2H-MoS2 (P63/mmc) substitutionally doped with bromine to 7.7×10²⁰ cm⁻³ (2.08% of the sulfur sites), 3D bulk layered phase, charge-neutral ordered dopants, undoped r2SCAN+rVV10 cell, 3m dopant site, no spin-orbit
functional: LAK on r2SCAN+rVV10 geometries
remark: not checked against measurements; another form is close in energy, and other methods may prefer it
shift of the valence band edge on doping (aligned at the host's cores): -0.021 eV
spectral weight kept by the valence band edge: 99 %
share of the valence band edge on Br: 0.2 %
spin splitting of the valence band edge (minority minus majority): 0.037 eV
shift of the conduction band edge on doping (aligned at the host's cores): -0.069 eV
spectral weight kept by the conduction band edge: 85 %

InP (F-43m) with Tl on 3.12% of the In sites (6.1×10²⁰ cm⁻³), periodic array of neutral dopants, at the undoped r2SCAN+rVV10 lattice, no spin-orbit coupling
functional: r2SCAN meta-GGA
remark: not checked against measurements
shift of the valence band edge on doping (aligned at the host's cores): 0.014 eV
spectral weight kept by the valence band edge: 100 %
share of the valence band edge on Tl: 1.0 %
shift of the conduction band edge on doping (aligned at the host's cores): -0.048 eV
spectral weight kept by the conduction band edge: 98 %
share of the conduction band edge on Tl: 3.4 %

InN (space group P63mc) doped with 2.0×10²¹ cm⁻³ Se (6.25% of the N sublattice), periodically doped with neutral impurities, r2SCAN cell parameters from before doping, excluding SOC
functional: r2SCAN meta-GGA
remark: not checked against measurements
shift of the valence band edge on doping (aligned at the host's cores): -0.060 eV
spectral weight kept by the valence band edge: 94 %
share of the valence band edge on Se: 3.4 %

Zn2SnO4 (P4122) with Cl on 6.25% of the O sites (3.1×10²¹ cm⁻³), periodic array of neutral dopants, site beside 3 Zn and 1 Sn, at the undoped r2SCAN lattice, no spin-orbit coupling
functional: LAK on r2SCAN geometries
remark: not checked against measurements
shift of the valence band edge on doping (aligned at the host's cores): -0.092 eV
spectral weight kept by the valence band edge: 84 %
share of the valence band edge on Cl: 1.1 %
shift of the conduction band edge on doping (aligned at the host's cores): -0.019 eV
spectral weight kept by the conduction band edge: 95 %
share of the conduction band edge on Cl: 2.5 %

GaP (F-43m) with Sn on 6.25% of the Ga sites (1.5×10²¹ cm⁻³), periodic array of neutral dopants, at the undoped r2SCAN lattice, no spin-orbit coupling
functional: TASK on r2SCAN geometries
remark: not checked against measurements
shift of the valence band edge on doping (aligned at the host's cores): -0.063 eV
spectral weight kept by the valence band edge: 99 %
share of the valence band edge on Sn: 1.5 %
shift of the conduction band edge on doping (aligned at the host's cores): -0.203 eV
spectral weight kept by the conduction band edge: 80 %
share of the conduction band edge on Sn: 13 %

3C-SiC (space group F-43m) doped with 1.5×10²¹ cm⁻³ Se occupying 3.12% of the Si sites, without spin-orbit coupling, r2SCAN cell size and shape kept as before doping, periodically spaced neutral dopants, local point group -43m
functional: TASK on r2SCAN geometries
remark: not checked against measurements; another form is close in energy, and other methods may prefer it
shift of the valence band edge on doping (aligned at the host's cores): -0.100 eV
spectral weight kept by the valence band edge: 99 %
share of the valence band edge on Se: 0.5 %
shift of the conduction band edge on doping (aligned at the host's cores): -0.223 eV
spectral weight kept by the conduction band edge: 97 %
share of the conduction band edge on Se: 8.7 %

GaN (space group P63mc) doped with 2.7×10²¹ cm⁻³ Al (6.25% of the Ga sublattice), periodically doped with neutral impurities, r2SCAN cell parameters from before doping, excluding SOC
functional: r2SCAN meta-GGA
remark: not checked against measurements
shift of the valence band edge on doping (aligned at the host's cores): -0.041 eV
spectral weight kept by the valence band edge: 97 %
share of the valence band edge on Al: 0.5 %
shift of the conduction band edge on doping (aligned at the host's cores): 0.057 eV
spectral weight kept by the conduction band edge: 100 %
share of the conduction band edge on Al: 1.1 %

C-doped GaSb (F-43m, 6.25% of Sb sites substituted, 1.1×10²¹ cm⁻³), periodic dopant array, charge state q = 0, cell fixed to the undoped r2SCAN+rVV10 lattice, no SOC
functional: HSE06 on r2SCAN geometries
remark: not checked against measurements
shift of the valence band edge on doping (aligned at the host's cores): 0.044 eV
spectral weight kept by the valence band edge: 91 %
share of the valence band edge on C: 2.1 %
shift of the conduction band edge on doping (aligned at the host's cores): -0.445 eV
spectral weight kept by the conduction band edge: 81 %
share of the conduction band edge on C: 5.0 %

W-doped Zn2SnO4 (P4122) with 3.12% of the Zn sites substituted (7.7×10²⁰ cm⁻³), neutral dopants periodically arranged on sites of symmetry 2 with 6-fold oxygen coordination, undoped lattice constants from r2SCAN, SOC omitted
functional: TASK on r2SCAN geometries
remark: not checked against measurements
shift of the valence band edge on doping (aligned at the host's cores): -0.027 eV
spectral weight kept by the valence band edge: 89 %
share of the valence band edge on W: 0.1 %
spin splitting of the valence band edge (minority minus majority): 0.005 eV
shift of the conduction band edge on doping (aligned at the host's cores): -0.040 eV
spectral weight kept by the conduction band edge: 95 %

SiGe (F-43m) with Be replacing 3.12% of the Ge atoms (7.3×10²⁰ cm⁻³), atomically ordered alloy, neutral dopants on a regular lattice, r2SCAN cell of the dopant-free crystal, SOC off
functional: r2SCAN meta-GGA
remark: not checked against measurements
shift of the valence band edge on doping (aligned at the host's cores): 0.171 eV
spectral weight kept by the valence band edge: 96 %
share of the valence band edge on Be: 3.2 %
shift of the conduction band edge on doping (aligned at the host's cores): 0.088 eV
spectral weight kept by the conduction band edge: 99 %
share of the conduction band edge on Be: 0.3 %

zirconium-doped Ga2O3 in the α (R-3c) phase (Zr on 6.25% of Ga sites, 2.6×10²¹ Zr atoms per cm³), periodically doped with neutral impurities, r2SCAN cell parameters from before doping, excluding SOC
functional: r2SCAN meta-GGA
remark: not checked against measurements
shift of the valence band edge on doping (aligned at the host's cores): -0.132 eV
spectral weight kept by the valence band edge: 92 %
share of the valence band edge on Zr: 0.2 %
shift of the conduction band edge on doping (aligned at the host's cores): 0.138 eV
spectral weight kept by the conduction band edge: 93 %
share of the conduction band edge on Zr: 0.9 %

germanium-doped cubic BN (space group F-43m), 3.12% N-site substitution, 2.7×10²¹ cm⁻³, without spin-orbit coupling, r2SCAN cell size and shape kept as before doping, periodically spaced neutral dopants, local point group 3m
functional: r2SCAN meta-GGA
remark: not checked against measurements; another form is close in energy, and other methods may prefer it
shift of the valence band edge on doping (aligned at the host's cores): -0.403 eV
spectral weight kept by the valence band edge: 72 %
share of the valence band edge on Ge: 3.4 %
spin splitting of the valence band edge (minority minus majority): 0.056 eV
shift of the conduction band edge on doping (aligned at the host's cores): 0.029 eV
spectral weight kept by the conduction band edge: 95 %

AlN (space group P63mc) doped with 3.0×10²¹ cm⁻³ Si (6.25% of the Al sublattice), without spin-orbit coupling, r2SCAN cell size and shape kept as before doping, periodically spaced neutral dopants, local point group 3m
functional: r2SCAN meta-GGA
remark: not checked against measurements; another form is close in energy, and other methods may prefer it; its carriers are neither clearly free nor bound
shift of the valence band edge on doping (aligned at the host's cores): -0.064 eV
spectral weight kept by the valence band edge: 95 %
share of the valence band edge on Si: 0.8 %

GaSb (F-43m) with Ge replacing 3.12% of the Sb atoms (5.5×10²⁰ cm⁻³), periodic dopant array, charge state q = 0, cell fixed to the undoped r2SCAN+rVV10 lattice, no SOC
functional: LAK on r2SCAN geometries
remark: not checked against measurements
shift of the valence band edge on doping (aligned at the host's cores): 0.060 eV
spectral weight kept by the valence band edge: 99 %
share of the valence band edge on Ge: 2.2 %
shift of the conduction band edge on doping (aligned at the host's cores): 0.020 eV
spectral weight kept by the conduction band edge: 100 %
share of the conduction band edge on Ge: 1.8 %

ZnSe (F-43m) with P replacing 3.12% of the Se atoms (6.9×10²⁰ cm⁻³), periodically doped with neutral impurities, r2SCAN cell parameters from before doping, excluding SOC
functional: r2SCAN meta-GGA
remark: not checked against measurements
shift of the valence band edge on doping (aligned at the host's cores): 0.126 eV
spectral weight kept by the valence band edge: 90 %
share of the valence band edge on P: 8.6 %
shift of the conduction band edge on doping (aligned at the host's cores): 0.081 eV
spectral weight kept by the conduction band edge: 99 %
share of the conduction band edge on P: 1.5 %

tellurium-doped P6₃mc InN with 2.78% substitution on the nitrogen sublattice (8.9×10²⁰ dopant atoms/cm³), periodically doped with neutral impurities, r2SCAN cell parameters from before doping, excluding SOC
functional: TASK on r2SCAN geometries
remark: not checked against measurements
shift of the valence band edge on doping (aligned at the host's cores): 0.014 eV
spectral weight kept by the valence band edge: 91 %
share of the valence band edge on Te: 5.9 %
shift of the conduction band edge on doping (aligned at the host's cores): -0.033 eV
spectral weight kept by the conduction band edge: 96 %
share of the conduction band edge on Te: 1.0 %